Calculated properties

Formula	Space group	Functional	Remark	ΔEf [eV atom⁻¹]
In2GaSb3	Imm2	WC	doubtful: it includes the strain energy of another functional's geometry	-0.09
CdZnGeO3	P4mm	r2SCAN+rVV10	-	-0.99
MgLiH2	P4/mmm	vdW-DF	-	-0.09
GeSi11	C2	PET-OMAD-S (machine-learned potential)	-	0.00
ScAlN2	P4/mmm	MS2	doubtful: it includes the strain energy of another functional's geometry	-1.50
ordered Ga0.875In0.125N	Cmmm	PET-MAD-S 1.6 (machine-learned potential)	-	-0.14
Mn3Pt	Pm-3m	PBE	-	-0.05
Al2Ga3InP6	P3m1	PBEsol	-	-0.40